crystal, space group, system, theory, result
IrAl2O6, "Pnnm, #58", -, r²SCAN, V/N 9.9 A^3/atom
Li2SbF5, "Cm, #8", -, HSE, theoretical energy gap 6.55 eV
Ga2CaGeN4, "I-42m, #121", -, r²SCAN, formation energy per atom -0.59 eV per atom
Sn2TiO6, "P42/mnm, #136", -, r²SCAN, V/N 11.6 A^3/atom
SnPb2SrTe4, "R-3m, #166", -, HSEsol, formation energy per atom -0.76 eV per atom
In5Se6, "C2/m, #12", -, r2SCAN+rVV10, shear elastic modulus 26.4 GPa; Young's modulus of elasticity 68 GPa
Ca2SnCl6, P-31m, -, r2SCAN+rVV10, magnetization M 0.00 μB per atom
TiZrPb2O6, "I4mm, #107", -, r²SCAN, V/N 13.6 A^3/atom
BaP3, "C2/m, #12", -, r²SCAN, magnetization M 0.00 μB per atom
Ag2Sr5O8, "I4/mmm, #139", -, r²SCAN, V/N 15.0 A^3/atom
A-type Y2O3, P-3m1, -, AFQMC on cohesion (against r2SCAN), AFQMC correction to the cohesive energy 0.05 eV per atom
Mg3BaSi4O12, "C2, #5", temperature: 300, "self-consistent phonons (a learned potential corrected by r2SCAN, on DFT's structure as the potential relaxed it when warm)", "static frequency of the softest supercell mode at 300 K from SCPH with an r2SCAN-corrected MLIP 44 cm⁻¹; static ω of the softest cell-doubling phonon (T = 300 K, SCPH, r²SCAN-corrected ML potential) 44 cm⁻¹; static frequency of the lowest Γ-point optical phonon at 300 K from SCPH with an r2SCAN-corrected potential 45 cm⁻¹; static frequency of the lowest zone-center optical phonon, if polar, at 300 K (SCPH, r2SCAN-corrected potential) 45 cm⁻¹; lattice anharmonicity σ for thermal plus zero-point displacements at 300 K by SCPH with an r2SCAN-corrected machine-learning force field 0.20; equilibrium volume at 300 K (SCPH, r2SCAN-corrected MLIP) 11.66 A^3/atom"
(001)-oriented AlFe8 surface, "I4/mmm, #139", -, r²SCAN, work function 3.82 eV
CoAgF6, "P-1, #2", -, r2SCAN+U, maximum local moment m_max 0.90 Bohr magnetons; μ_0M_s 0.24 T
SiAsS, C2/m, (100) surface, r2SCAN+rVV10, VBM depth below vacuum 5.31 eV
(210)-oriented Mg2Th surface, "Fd-3m, #227", -, r²SCAN, work function 3.42 eV